{"compound": "Ca₂Nb₄IrPt₃ intermetallic", "space_group": "Amm2, orthorhombic", "method": "BEEF-vdW", "remark": "doubtful: it relaxed to a cell whose proportions differ from the given one's by over 8%", "calculated band gap E_g [eV]": 0.00}
{"compound": "In3Te", "space_group": "P4/mmm", "system": "(110) surface, 8.3 Å film", "method": "HSE", "calculated band gap E_g [eV]": 0.00}
{"compound": "Ti2NbRu6Al3", "space_group": "P-3m1", "system": "(10-10) surface, 7.4 Å film", "method": "GGA-PBEsol", "calculated band gap E_g [eV]": 0.00}
{"compound": "BaTa2Se6", "space_group": "C2/m", "method": "HSE", "calculated band gap E_g [eV]": 1.42}
{"compound": "L12 PdCu₃ (3 1 1)", "system": "5.5 Å film", "method": "r²SCAN", "calculated band gap E_g [eV]": 0.00, "experiment": "bulk PdCu3 (Fm-3m): band gap = 0 eV (a metal, no gap)"}
{"compound": "Co₅Pd₃ intermetallic", "space_group": "P3m1, trigonal", "system": "(112̄0) slab, 3.9 Å film", "method": "r²SCAN", "calculated band gap E_g [eV]": 0.00}
{"compound": "Cl1 K1 Mo1 O5 P1 (1 0 0)", "space_group": "P4/nmm, tetragonal", "system": "9.7 Å film", "method": "HSE", "calculated band gap E_g [eV]": 2.55}
{"compound": "niobium germanide (Nb₈Ge)", "space_group": "Fmmm, orthorhombic", "system": "(1 1 0) slab, 8.3 Å film", "method": "HISS", "calculated band gap E_g [eV]": 0.00}
{"compound": "cesium potassium sulfide (CsKS)", "space_group": "P4/nmm, tetragonal", "system": "(1 0 0) slab, 15.1 Å film", "method": "HSE", "calculated band gap E_g [eV]": 2.49}
{"compound": "Au1 O1 P2 Y2", "space_group": "C2/m, monoclinic", "method": "r²SCAN", "calculated band gap E_g [eV]": 0.00}
{"compound": "Sc₃Zn₇Ga₂ intermetallic", "space_group": "C2/m, monoclinic", "system": "(1 0 0) slab, 12.7 Å film", "method": "HSEsol", "calculated band gap E_g [eV]": 0.00}
{"compound": "magnesium niobium arsenide (Mg₂NbAs₃)", "space_group": "Cmc2₁, orthorhombic", "method": "HSE", "calculated band gap E_g [eV]": 0.00}